Task: estimate the DFT (LDA) result for NbMnCoPt [Pmmm] (remark: without LO-TO splitting).
Answer: top zone-centre optical mode 270 1/cm

Q: What does DFT (LDA) give for CoNi4Cu3 [Cmm2] (remark: doubtful: it includes the strain energy of another functional's geometry)?
A: The E_form is 0.07 eV atom⁻¹.

Q: What does LDA+U give for GdSc2ZnN [P4/mmm]?
A: The DOS within ~0.2 eV of EF is 0.788 states/eV per atom, the spin polarization around the Fermi energy is -19.92 % and the largest atomic spin magnetic moment is 6.963 μB.

Task: estimate the DFT-r2SCAN result for IrRu4Ni3 [P2/m].
Answer: B0 294 GPa

Task: estimate the DFT-PBEsol result for Mn3SnGe2 [P6/mmm].
Answer: arithmetic mean of the Voigt and Reuss shear moduli 88.52 GPa, Hill-averaged Young's modulus 220.2 GPa, elastic stiffness constant C11 281.4 GPa, elastic stiffness constant C12 93.57 GPa, elastic stiffness constant C13 72.59 GPa and elastic stiffness constant C33 251.8 GPa

Q: What does DFT-r2SCAN give for AgPO3 [R-3] (on the lattice of AgVO3) (remark: doubtful)?
A: The hole effective mass mh* harmonically averaged over directions is 1.535 mₑ.

Task: estimate the DFT-r2SCAN result for gittinsite (CaZrSi2O7).
Answer: computed E_gap 5.34 eV

Q: What does SevenNet-0 (machine-learned potential) give for Cs2LiVI6 [P-3m1] (+2% uniaxial strain along [0001])?
A: The energy relative to the unstrained structure is 0.988 meV atom⁻¹ and the uniaxial stress (+ tensile, − compressive) is 0.423 GPa.

Q: What does r2SCAN+SOC give for Y2W [I4/mmm]?
A: The volume per atom is 26.5 Å3/atom.

Q: What does DFT-HSE06 give for MgAl2GeO6 [R-3]?
A: The E_form is -2.67 eV atom⁻¹.

Q: What does PBEsol+DMFT give for TiCuSiP [P4/nmm] (on the lattice of ZrCuSiP)?
A: The largest screened d-shell local moment in the paramagnetic phase is 0.079 μB, the instantaneous d-shell moment (maximum over sites) is 1.613 μB and the m*/m_band is 1.109.

Q: What does r2SCAN+rVV10 give for ZrSn3S7Te [P3m1] (-1.6% uniaxial strain along [1-100])?
A: The unit cell dimension a is 3.672 angstrom, the unit cell dimension c is 24.41 angstrom, the theoretical density is 4.609 g/cm^3, the avg. NN distance rNN is 2.591 angstrom, the shortest Sn–neighbor distance in the first coordination shell is 2.561 angstrom and the longest center-to-vertex distance in the Sn coordination polyhedron is 2.597 angstrom.

Task: estimate the HSE03 result for KLiCrO4 [I-4] (+1% biaxial strain in the (001) plane).
Answer: computed direct gap Eg,dir 4.388 eV

Q: What does PET-MAD-S 1.6 (machine-learned potential) give for BaV5O8 [P4/m]?
A: The arithmetic mean of the Voigt and Reuss shear moduli is 106.5 GPa, the Hill-averaged Young's modulus is 269.7 GPa, the elastic stiffness constant C11 is 295.1 GPa, the elastic stiffness constant C12 is 135.3 GPa, the elastic stiffness constant C13 is 96.46 GPa and the elastic stiffness constant C33 is 513.1 GPa.

Task: estimate the PET-MAD-S 1.6 (machine-learned potential) result for ScNi2Pt2Au [Imm2] (+0.8% biaxial strain in the (001) plane).
Answer: volume per atom 15.1 Å3/atom

Task: estimate the HSE06+D3(BJ) result for C4H11NO2 [P21/c] (at 4.5 GPa) (remark: doubtful).
Answer: conduction-band effective mass 1.25 mₑ

Q: What does DFT-r2SCAN give for Ti4RuCo4Ni [P4/mmm] (-1.5% biaxial strain in the (001) plane)?
A: The DOS within ~0.2 eV of EF is 0.916 states/eV per atom, the energy relative to the unstrained structure is 8.314 meV atom⁻¹ and the direction-averaged in-plane stress σip (positive for tension) is -6.413 GPa.

Task: estimate the DFT-r2SCAN result for InGa3N2As2 [P3m1].
Answer: computed E_gap 0.00 eV

Task: estimate the DFT-PBEsol result for PuCo2 [Fd-3m] (remark: doubtful; without LO-TO splitting).
Answer: top zone-centre optical mode 288 1/cm

Q: What does DFT-PBEsol give for ordered Sn0.5Ge0.5S2 [P-42c] (on the lattice of SnGeSe4)?
A: The computed E_gap is 1.09 eV.

Task: estimate the EAM (force field) result for Ti6Co5Ni [Immm].
Answer: volume per atom 14.2 Å3/atom

Q: What does rev-vdW-DF2 give for AsS2 [C2/m]?
A: The volume per atom is 22.8 Å3/atom.

Q: What does DFT-PBEsol give for KS [Fm-3m]?
A: The DOS within ~0.2 eV of EF is 3.448 states/eV per atom, the average Fermi velocity is 1.182 10⁵ m/s and the total energy with respect to the P-62m structure is 690.7 meV atom⁻¹.

Q: What does DFT-PBEsol give for In3Al2As3Sb2 [Imm2] (remark: doubtful: the gap is so narrow that the bands may be crossed or inverted)?
A: The computed direct gap Eg,dir is 0.127 eV.